DFT results

As3SeZr2 (P4mm, #99); r²SCAN; ρλ product along the least favorable axis 199 ×10⁻¹⁶ Ω m²
P2RhZr6 (P-62m, #189); r²SCAN; ρλ product along the least favorable axis 21.1 ×10⁻¹⁶ Ω m²
AlCoIrY2 (Imm2, #44); r²SCAN; ρλ product along the least favorable axis 28.5 ×10⁻¹⁶ Ω m²; current spin polarization 49 %
Sr3Rh (Cmcm); r2SCAN+rVV10; ρλ product along the least favorable axis 36.9 ×10⁻¹⁶ Ω m²